AgCu2TaS4 in P-42m, (001) surface, ending in half a plane of Ag over 2 S by r²SCAN → E_CBM − ESS (lowest unoccupied surface state) 0.57 eV, tensile surface stress τ averaged over in-plane directions 0.0 N/m
monoclinic nickel metasilicate in C2/c, #15, (1 0 0) slab, terminated by a half-occupied layer of Ni, with 2 O beneath, from the bulk band edges by HSE06 → electron affinity (EA) 1.48 eV
monoclinic RbZnH2Se2O6Cl in P2/c, #13, N replacing O (N_O), site 4g at 0.25 0.45 0.12 by r²SCAN with HSE06 band edges → (0/+) donor level above the valence band 0.81 eV, (0/+) donor level below the conduction band 5.09 eV, (-/0) acceptor level above the valence band 1.63 eV, (-/0) acceptor level below the conduction band 4.27 eV
orthorhombic thulium(III) telluride in Fddd, #70, neutral Te vacancy (V_Te), site 16e at 0.38 0.12 0.12, Te-rich by r²SCAN+rVV10 → formation energy of the unrelaxed defect 4.16 eV